- NaI [Fm-3m]: LAK elastic constant C44 8.5 GPa, elastic constant C66 8.5 GPa; vs expt.: C44 7.4 GPa (295 K)